1. Ag1 Bi2 La1 (P4/nmm): r2SCAN+rVV10 volume 28.1 Å³ per atom
2. PbBiTe4 (P-3m1): r2SCAN+rVV10 volume 34.4 Å³ per atom
3. Bi1 Se3 Y1 (Pnma): DFT (PBE) volume 27.1 Å³ per atom
4. Au3 Cs3 Sb2 (R-3m): r2SCAN+rVV10 volume 35.9 Å³ per atom